Simulation summary

| crystal | symmetry | lab value | functional | remark | result |
|---|---|---|---|---|---|
| rutile tin dioxide | P4_2/mnm, tetragonal | a = 4.736, c = 3.185 Å (rutile), density 6.95 g/cm³ (cassiterite, single crystal) | DFT (r2SCAN) | - | lattice constant a 4.766 Å; lattice constant c 3.208 Å; density 6.869 g/cm³; mean distance to the nearest neighbour 2.062 Å; mean distance from Sn to its 6 nearest neighbours 2.067 Å |
| carbon dioxide | Pnma, orthorhombic | - | r2SCAN+D3(BJ) | doubtful | lattice constant a 9.050 Å; lattice constant b 5.090 Å |